{"formula": "Al2GaN3", "sg": "I-4m2", "xc": "LDA", "average volume per atom [Å³/atom]": 10.5}
{"formula": "ZnAt2", "sg": "P-3m1", "xc": "r2SCAN+D3(BJ)", "average volume per atom [Å³/atom]": 34.9}
{"formula": "ordered Zn0.2Cd0.8S0.4Te0.6", "sg": "R3m", "xc": "r2SCAN", "average volume per atom [Å³/atom]": 29.8}
{"formula": "Ga2InP3", "sg": "C222", "xc": "r2SCAN", "average volume per atom [Å³/atom]": 22.0}